bare amorphous HfO2, etch step (*F)3(*O)2(*OH)HfF → the surface without it + HfF4(g) (HfF4 leaving; once the site has reacted with 4 HF), 1.19 nm² cell by r2SCAN+rVV10 (remark: one patch of a glass that a learned potential made; the saddle covers only part of the step) → length of the shortest of 3 scissile Hf-O bonds in the transition-state geometry 2.18 angstrom, Hf–O separation at the saddle point (longest of 3 bonds broken in the reaction) 3.55 angstrom, length of the shortest of 3 scissile F-Hf bonds in the transition-state geometry 2.89 angstrom, F–Hf separation at the saddle point (longest of 3 bonds broken in the reaction) 4.03 angstrom, lower bound on the magnitude of the transition-state imaginary frequency 50 cm-1